Simulation summary

## 4H-carborundum (P63mc), O(i)-B(Si), 4H polytype, charge 0, spin 1/2, on the hexagonal site of Si, about C1 symmetry, nucleus: C with 1 O at 1.44 Å and 3 Si at 1.86 to 1.88 Å, 3.62 Å from the atom with the most spin
DD-PBE0 on HSE06 geometries results
isotropic HFCC for ¹³C: 12.0 MHz
axial component b of the carbon-13 hyperfine tensor (A∥ = a + 2b): 3.53 MHz
spin density integrated over the atom's Voronoi cell: 0.023 electrons